## amorphous SiO2 with 4.1 OH/nm², reaction O-H* + HfCl4 → O-HfCl3* + HCl at a full inhibitor layer of butylphosphonic acid (bound by BuPO3H2 + OH* → PC4H10O3* + H2O; 3.4 per nm²), 1.45 nm² supercell
r2SCAN+rVV10 results
remark: not checked against measurements; an unconfirmed saddle; one patch of a glass that a learned potential made; the slab has a lower form
transition-state energy (relative to the separated reactants): 0.52 eV
activation barrier (from the adsorbed state): 2.53 eV
shift of the transition-state energy by the inhibitor (inhibited less uninhibited surface, each at its best site): 1.25 eV

## pristine Cu(111), reaction Ru(dmbd)(CO)3 → Ru(CO)3* + dmbd* (Ru(dmbd)(CO)3 = tricarbonyl(2,3-dimethylbutadiene)ruthenium) at a full inhibitor layer of pyridine (bound by pyridine → C5H4N* + ½ H2; 4.7 per nm²), 1.48 nm² supercell
r2SCAN+rVV10 results
remark: not checked against measurements; a surface atom is drawn up, over an unknown barrier; from a constrained structure, not a true saddle
transition-state energy (relative to the separated reactants): 3.18 eV
activation barrier (from the adsorbed state): 3.70 eV

## clean amorphous Al2O3, reaction [C4H12NSi]* + MoCl5 → Cl* + [C4H12NSi]MoCl4* at a full inhibitor layer of (dimethylamino)trimethylsilane (bound by SiMe3(NMe2) → SiC4H12N* + CH3*; 0.9 per nm²), 1.11 nm² supercell
r2SCAN+rVV10 results
remark: not checked against measurements; from a constrained structure, not a true saddle; one patch of a glass that a learned potential made; the true top may be higher
transition-state energy (relative to the separated reactants): 0.31 eV
activation barrier (from the adsorbed state): 1.71 eV

## amorphous Si3N4 film surface with NH2 and NH site densities of 4.3 and 4.3 nm⁻², respectively, reaction Mo(CO)6 → Mo(CO)5* + CO at a full inhibitor layer of 1,2,4-triazole (bound by triazole + NH2* → C2H2N3* + NH3; 3.4 per nm²), 1.16 nm² supercell
HSE06-D3(BJ)//r2SCAN+rVV10 results
remark: not checked against measurements; its edge-sharing tetrahedra may be unusually reactive; one patch of a glass that a learned potential made; the slab has a lower form
transition-state energy (relative to the separated reactants): 1.08 eV
activation barrier (from the adsorbed state): 1.76 eV
shift of the transition-state energy by the inhibitor (inhibited less uninhibited surface, each at its best site): 0.60 eV
reaction energy (from the separated reactants to the adsorbed products): 0.80 eV
reaction energy (from the separated reactants to the separated products): 0.96 eV

## pristine W(110), reaction HfI4 → HfI3* + I* at a full inhibitor layer of butanethiol (bound by BuSH → C4H9* + S* + ½ H2; 2.7 per nm²), less one molecule per cell,, 1.48 nm² supercell
optB88-vdW//r2SCAN+rVV10 results
remark: not checked against measurements; from a constrained structure, not a true saddle; the inhibitors move aside, over an unknown barrier
transition-state energy (relative to the separated reactants): -3.27 eV
activation barrier (from the adsorbed state): -0.02 eV
shift of the transition-state energy by the inhibitor (inhibited less uninhibited surface, each at its best site): 1.20 eV

## bare TiN(100), reaction Ru(dmbd)(CO)3 → Ru(dmbd)(CO)2* + CO* (Ru(dmbd)(CO)3 = tricarbonyl(2,3-dimethylbutadiene)ruthenium) at a full inhibitor layer of ethanol (bound by EtOH → C2H5O* + ½ H2; 6.7 per nm²), less one molecule per cell,, 1.78 nm² cell
rev-vdW-DF2//r2SCAN+rVV10 results
remark: not checked against measurements
transition-state energy (relative to the separated reactants): 1.63 eV
shift of the transition-state energy by the inhibitor (inhibited less uninhibited surface, each at its best site): 2.19 eV
reaction energy (from the separated reactants to the adsorbed products): 0.46 eV

## amorphous HfO2 with 6.7 OH/nm², reaction O-[C3H9Si]* + MoO2Cl2 → O-MoOCl2(O[C3H9Si])* at a full inhibitor layer of (dimethylamino)trimethylsilane (bound by SiMe3(NMe2) + H* → SiC3H9* + C2H7N; 2.5 per nm²), 1.19 nm² supercell
r2SCAN+rVV10 results
remark: not checked against measurements; an unconfirmed saddle; one patch of a glass that a learned potential made
transition-state energy (relative to the separated reactants): 0.26 eV
activation barrier (from the adsorbed state): 1.46 eV

## pristine Ru(0001), reaction HfCp2Cl2 → Hf(C5H5)2Cl* + Cl* (HfCp2Cl2 = dichlorobis(cyclopentadienyl)hafnium) at a full inhibitor layer of butanethiol (bound by BuSH → C4H9S* + ½ H2; 5.7 per nm²), less one molecule per cell,, 1.57 nm² supercell
rev-vdW-DF2//r2SCAN+rVV10 results
remark: not checked against measurements; its electronic state is in doubt
transition-state energy (relative to the separated reactants): 2.03 eV
activation barrier (from the adsorbed state): 2.58 eV
shift of the transition-state energy by the inhibitor (inhibited less uninhibited surface, each at its best site): 3.75 eV

## amorphous SiBCN with 8 at.% H (Si28B24N54C8H10 model), reaction B-C + H2O → B-OH + H-C of one molecule with one B-C bond, one representative bond, d(B–C) = 1.61 Å, attacked B bound to 2 N + 1 C, leaving C to 1 B + 3 Si, angles to the bond at C = 102°, 110°, 132°
r2SCAN+rVV10 results
remark: barely checked against measurements; the glass is a bond-switching model; other bonds change too; this glass's gap and easiest reactions may be those of defects; probably about 0.2 eV too low, to judge by coupled cluster on molecules; a higher saddle may lie on the way
transition-state energy (relative to the free gas and the empty glass): 0.87 eV
activation barrier (from the molecule's lowest state beside the bond): 1.56 eV

## pristine Mo(110), reaction ZnEt2 → ZnEt* + Et* (ZnEt2 = diethylzinc) at a full inhibitor layer of aniline (bound by aniline → C6H6N* + ½ H2; 2.6 per nm²), less one molecule per cell,, 1.54 nm² supercell
r2SCAN+rVV10 results
remark: not checked against measurements; from a constrained structure, not a true saddle
transition-state energy (relative to the separated reactants): -1.74 eV
activation barrier (from the adsorbed state): 0.21 eV
shift of the transition-state energy by the inhibitor (inhibited less uninhibited surface, each at its best site): 0.27 eV

## amorphous SiOCN with 11 at.% H (Si40O40N18C10H14 model), reaction Si-O + H2O → Si-OH + H-O of one molecule with one Si-O bond, lowest-lying among such bonds considered
r2SCAN on r2SCAN+rVV10 geometries results
remark: barely checked against measurements; the glass is a bond-switching model; probably about 0.2 eV too low, to judge by coupled cluster on molecules
transition-state energy (relative to the free gas and the empty glass): 0.43 eV

## Si(100)-(2×1), with one H on each dimer atom, reaction Si-H* + SiH3Cl → Si-SiH3* + HCl, 1.18 nm² cell
ωB97M-V//r2SCAN+rVV10 with a CCSD(T) cluster correction results
remark: r2SCAN+rVV10 missed its lab check on barriers
transition-state energy (relative to the separated reactants): 1.73 eV